DFT results

compound, case, theory, remark, "binding energy of F relative to an interstitial F 6.0 Å into the Al0.25Ga0.75N, EF at the VBM of Al0.25Ga0.75N (positive = bound) [eV]", "energy to release F into an interstitial site 6.0 Å into Al0.25Ga0.75N, Fermi level mid-gap in Al0.25Ga0.75N [eV]", "F trapping energy relative to the F interstitial 6.0 Å into Al0.25Ga0.75N (positive = bound), EF = EC of Al0.25Ga0.75N [eV]"
nitrogen vacancy with an added fluorine atom near the interface of Si3N4 deposited on the polar faces of Al0.25Ga0.75N, "3.9 Å into the Al0.25Ga0.75N from interface 1, the metal face, (0001), of Al0.25Ga0.75N against Si3N4", hybrid DFT (HSE06), one site in one model; not checked against measurements, 6.25, 3.80, 1.05